scheelite lutetium niobate (I4_1/a, no. 88) by DFT-r2SCAN => crystallographic density Dx 7.73 g/cm3, energy relative to competing phases -102 meV atom⁻¹, atomisation energy per atom 7.11 eV/atom
Cs2P4O11 (C2, no. 5) by DFT-r2SCAN => crystallographic density Dx 2.91 g/cm3, energy relative to competing phases 18 meV atom⁻¹, atomisation energy per atom 5.02 eV/atom
Tc2CoB2 (Immm) by DFT-r2SCAN => crystallographic density Dx 9.46 g/cm3, energy relative to competing phases -2 meV atom⁻¹, atomisation energy per atom 6.26 eV/atom, density of states at the Fermi level 0.63 per eV per atom
Ti3MoAl2 (I4/mmm, no. 139) by DFT-r2SCAN => crystallographic density Dx 5.10 g/cm3, energy relative to competing phases -5 meV atom⁻¹, atomisation energy per atom 4.87 eV/atom, density of states at the Fermi level 0.37 per eV per atom
PtAuF6 (C2/m, no. 12) by DFT-r2SCAN => crystallographic density Dx 6.94 g/cm3, atomisation energy per atom 3.04 eV/atom
half-Heusler TmPtBi by DFT-r2SCAN => crystallographic density Dx 13.02 g/cm3, energy relative to competing phases -184 meV atom⁻¹, density of states at the Fermi level 0.02 per eV per atom
Ra2P2PoS5 (P-1, no. 2) by r2SCAN+rVV10 => crystallographic density Dx 5.16 g/cm3, energy relative to competing phases 48 meV atom⁻¹, atomisation energy per atom 4.04 eV/atom
Li2Ce2Si3 (Cmcm) by DFT-PBE => crystallographic density Dx 4.63 g/cm3, energy relative to competing phases -16 meV atom⁻¹, atomisation energy per atom 4.23 eV/atom, density of states at the Fermi level 1.43 per eV per atom